Computed values

Task: estimate the r2SCAN result for Cu on Al's site at the As core of the 90° Shockley partial in AlAs [F-43m] (Burgers vector 1/6⟨112⟩, line along ⟨110⟩, glide plane (111), core structure: glide set, with the double-period reconstruction, one defect per 16.1 Å of line).
Answer: distance between copper and its closest atom in the bulk, charge -1 2.40 Å, Löwdin partial charge of Cu in the bulk for the -1 charge state 0.82 e and Hirshfeld μ(Cu), bulk site, charge state -1 0.30 μB

Q: What does HISS give for an O vacancy with 2 N in place of 2 O beside it near the interface of amorphous HfO2 on amorphous SiO2 (0.3 Å into the amorphous HfO2 from interface 1) (remark: one site in one model; a metastable level in HSE06; involves a charge at which two N have bonded as N2 or its anion; a nearby site is lower; a lower state of another sort isn't counted; includes a wider rearrangement of the stack; its depth differs with its charge; the same calculation in HSE06 missed its lab check)?
A: The ε(+3/+2) − E_VBM, a-HfO2 is 1.97 eV.

Task: estimate the PBEsol + Kubo-Greenwood result for amorphous Cu2Al3 (melt-quenched, atoms at rest) (remark: the same calculation in r2SCAN missed its lab check on glasses; a learned potential made the glass).
Answer: resistivity at 0 K 54.6 uOhm cm

Task: estimate the RPBE//r2SCAN+rVV10 result for the reaction S(g) → S(surface) on initially unpassivated TiN(100) with sulfur adsorbed to an areal density of 11.2 atoms/nm² (simulation cell with a 0.71 nm² cross-section parallel to the surface) (remark: not checked against measurements; a rebuilt layer, which a real surface needn't reach).
Answer: average ΔE of reaction over the coverage range from zero to the present coverage -3.01 eV

Q: What does RPBE//rev-vdW-DF2 give for the reaction Ni(CH2CHCH2)(Cp)* → Ni(cyclo[CCHCHCHCH])(CH2CHCH2)* + H* on Ni/Si-terminated NiSi(111) precovered with 2.6 H per nm² (1.16 nm² of surface per periodic cell) (remark: the layer rearranges into a higher form than its reference, and a lower one may exist; any barrier to entering the layer is left out)?
A: The apparent activation barrier, referenced to the gas-phase reactant is 0.95 eV.

Task: estimate the r2SCAN+rVV10 result for polar orthorhombic Hf0.5Zr0.5O2 (space group Pca2_1) with 3.12% of the cations replaced by Ge and 3.12% by Ce (0 GPa, Hf15Zr15GeCeO64 quasirandom supercell, single configuration).
Answer: Ce effective coordination number 6.7, average bond length lav of Ce 2.260 Å, O effective coordination number 3.3 and average bond length lav of O 2.129 Å

Q: What does harmonic transition-state theory on r2SCAN+rVV10//rev-vdW-DF2 give for the elementary step MoCl5* + H* ⟶ MoCl4* + HCl* on H-precovered Mo(321) at 10.8 H per nm² (1.11 nm² of surface per periodic cell) (remark: the same calculation in rev-vdW-DF2 missed its lab check on clean surfaces' barriers; it may split as it lands; the barrier may be far too high, as the path may not begin at the reactant's lowest pose; the layer rearranges into a higher form than its reference, and a lower one may exist; the path's real top is probably higher; only an estimate, as no saddle converged; may be too fast, as any rise to the separated fragments isn't counted)?
A: The log₁₀(k1/s⁻¹), forward step, per site with θ = 1 for each adsorbed reactant, T = 200 °C is -8.6, the log₁₀(k1/s⁻¹), forward step, per site with θ = 1 for each adsorbed reactant, T = 300 °C is -4.3 and the log₁₀(k1/s⁻¹), forward step, per site with θ = 1 for each adsorbed reactant, T = 400 °C is -1.2.

Task: estimate the HSE06 result for F_O in amorphous In-Ga-Zn-O (In:Ga:Zn = 1:1:2) (O site originally coordinated by Ga (1.82 Å) and two Zn (1.96 and 1.97 Å)) (remark: a learned potential made the glass; not checked against measurements; one site in one model).
Answer: Fermi level, counted upwards from the conduction band minimum, at which the ion takes two electrons and parts into a neutral O vacancy and a distant ion (charge +1) 0.47 eV

Task: estimate the r2SCAN on HSE06 geometries result for Co_Si in sinoite (Si2N2O) (charge -2, spin 3/2, about C1 symmetry, nucleus: N with 2 Si at 1.65 Å and 1 Co at 1.96 Å, 1.96 Å from the atom with the most spin, the higher in isotropic coupling's size of 2 such).
Answer: CQ(¹⁴N) -1.15 MHz and ∫(ρ↑ − ρ↓) dV over the atom's Voronoi cell 0.070 electrons

Task: estimate the PBEsol ΔSCF on r2SCAN+rVV10 geometries result for a C atom (bonded to H, O and 2 C) of intact adsorbed AlMe2(OiPr) on MgO(100) (clean surface) (surface coverage 0.71 nm⁻²) (remark: not checked against measurements).
Answer: C 1s XPS chemical shift vs. C bonded to H, O and 2 C in gaseous dimethylaluminium isopropoxide -0.95 eV

Task: estimate the r2SCAN result for a Zn atom (with a share of the trapped electrons; neighbours O at 1.91 and 1.99 Å; nearest metal Zn at 2.43 Å; 1.3 Å from the defect) at an O vacancy (charge 0; the missing O was bonded to 1 In and 3 Zn; nearest metals Zn at 1.3 Å, Zn at 1.5 Å, Zn at 2.1 Å, In at 2.6 Å and In at 3.4 Å) in a-InZnO (In:Zn = 1:5) (remark: a learned potential made the glass; includes a lasting rearrangement of the glass).
Answer: Δns in the atomic sphere relative to the same atom without the defect 0.15

Task: estimate the G0W0@ωB97X-D3(BJ)//ωB97X-D3(BJ) result for gaseous Rh(NH2)(chd) (name: amido(1,3-cyclohexadiene)rhodium) (remark: not checked against measurements).
Answer: binding energy of occupied level 19, counted from the highest, with levels of like energy grouped 20.1 eV, binding energy of occupied level 20, counted from the highest, with levels of like energy grouped 23.4 eV, binding energy of occupied level 21, counted from the highest, with levels of like energy grouped 24.0 eV, binding energy of occupied level 22, counted from the highest, with levels of like energy grouped 24.8 eV and binding energy of occupied level 23, counted from the highest, with levels of like energy grouped 26.4 eV